Calculated properties

When an O atom (bonded to 1 In, 1 Ga and 2 Zn; 2.61 Å from the defect) at an O vacancy holding two H (charge 0; as two H on metals; the missing O was bonded to 1 In, 1 Ga and 1 Zn; nearest metals Ga at 2.2 Å, Zn at 2.2 Å, In at 2.3 Å, Zn at 3.3 Å and Zn at 3.5 Å) in amorphous In-Ga-Zn oxide (In:Ga:Zn = 1:3:6) is calculated with r2SCAN (remark: such values missed their lab check; a learned potential made the glass), the ¹⁷O quadrupolar coupling constant C_Q is 2.89 MHz and the asymmetry parameter η of the electric field gradient tensor is 0.72.
When Al1 Ni4 Zr5 (P4/m, tetragonal) (r2SCAN structure) is calculated with r2SCAN + Boltzmann transport with a constant mean free path (remark: not checked against measurements), the three-axis-averaged transverse orbital Δρ/ρ(0) at Bℓ = 100 T nm (ℓ the mean free path) is 1.3 %, the three-axis-averaged transverse orbital Δρ/ρ(0) at Bℓ = 1000 T nm (ℓ the mean free path) is 39 %, the ordinary (orbital) longitudinal magnetoresistance averaged over three axes at a field–mean-free-path product of 100 T nm is 0.63 % and the ordinary (orbital) longitudinal magnetoresistance averaged over three axes at a field–mean-free-path product of 1000 T nm is 15 %.
We ran LAK on r2SCAN geometries on an In atom (bonded to 5 O; to 6 O without the defect; 2.35 Å from the defect) at an O vacancy (charge +2; the missing O was bonded to 1 In and 2 Ga; nearest metals Ga at 1.6 Å, Ga at 2.1 Å, In at 2.3 Å, In at 3.3 Å and Zn at 3.6 Å) in a-InGaZnO4 (cooling rate 270 K/ps) (remark: such values missed their lab check, which had only other elements; a learned potential made the glass; includes a lasting rearrangement of the glass) and found that its ¹¹⁵In NMR quadrupolar coupling parameter C_Q is 159 MHz.
When atomic carbon adsorbed as a layer on Si-terminated NiSi2(111) (1.15 nm² cell) is calculated with r2SCAN+rVV10//rev-vdW-DF2 (remark: not checked against measurements), the adlayer formation energy per adsorbate at 0.9/nm², with gaseous CH4 and H2 as reference states is 3.69 eV.